Calculated properties

r2SCAN gives a dilute Se solute in tetragonal yttrium disilicide (remark: it replaces Si) a solution energy referenced to the solute chemical potential at saturation of 2.56 eV, a misfit volume ΔV of 12.4 Å³ per solute atom and an E_bind of the solute with its most strongly bound neighboring vacancy of 1.26 eV.
r2SCAN predicts that a dilute Ag solute in hexagonal molybdenum monophosphide (remark: it replaces Mo) has a solution energy referenced to the solute chemical potential at saturation of 2.25 eV, a misfit volume ΔV of 6.4 Å³ per solute atom and an E_bind of the solute with its most strongly bound neighboring vacancy of 0.44 eV.